Crystal & Symmetry & System & Theory & Result \\
\hline
InAl₃Ca₂O₈ & Pm & - & HSE06 hybrid DFT & bulk modulus 151 GPa \\
PdPtFe₂ & P4/mmm & (001) plane strained biaxially by +0.8% & r2SCAN meta-GGA & strain normal to the (001) plane -0.790 % \\
La2CrCoO6 & R-3 & - & HSE06 hybrid DFT & volume 11.7 Å³ per atom \\
In2CrN3 & C2/m & - & PET-OMat-S (machine-learned potential) & shear modulus (Hill average) 94.11 GPa; Young's modulus (Hill average) 239.8 GPa; highest zone-centre vibration of the computed cell 611.2 cm⁻¹; Poisson's ratio (Hill average) 0.274; longitudinal speed of sound in a polycrystal 6.349 km/s; transverse speed of sound in a polycrystal 3.543 km/s \\